Calculated properties

Q: What does r²SCAN give for a Si dangling bond (backed by two N and one O) with Sb in place of the Si near the interface of SiO2 on Si3N4 (0.7 Å into the amorphous Si3N4 from interface 2) (remark: one site in one model; the same calculation in HSE06 missed its lab check)?
A: The thermodynamic transition level ε(0/-1) relative to the valence band maximum of amorphous Si3N4 is 2.33 eV.